{"formula": "BaPd(BO3)2", "sg": "R-3", "xc": "r2SCAN+rVV10", "cell volume per atom [Å3/atom]": 12.3}
{"formula": "Ca₂Y₃Pb₃", "sg": "#193", "xc": "GGA-PBE", "cell volume per atom [Å3/atom]": 30.6}
{"formula": "Y5H7Se4", "sg": "R3m", "xc": "r2SCAN+rVV10", "cell volume per atom [Å3/atom]": 14.7}
{"formula": "Cs5ScTh(AsO4)4", "sg": "P3m1", "xc": "r2SCAN meta-GGA", "cell volume per atom [Å3/atom]": 20.5}